Computed values

| crystal | symmetry | theory | result |
|---|---|---|---|
| CaScNi$_{10}$ | Pmmm | r²SCAN | (ρλ)_max (worst transport axis) 14.5 ×10⁻¹⁶ Ω m²; spin polarization P of the electric current 19 % |
| Mg$_8$Pt$_2$Ag | Imm2 | r²SCAN | (ρλ)_max (worst transport axis) 15.5 ×10⁻¹⁶ Ω m² |